Calculations on triclinic Al3Ba2O6F (space group P-1) with r²SCAN yield a stiffness coefficient c11 of 121 GPa, a stiffness coefficient c12 of 51.7 GPa, a stiffness coefficient c13 of 54.9 GPa, a stiffness coefficient c22 of 141 GPa, a stiffness coefficient c23 of 53.3 GPa and a stiffness coefficient c33 of 166 GPa. With r2SCAN+U, we obtain for monoclinic NaCaMn2H2P3O12 (space group C2/c) a stiffness coefficient c46 of 8.9 GPa.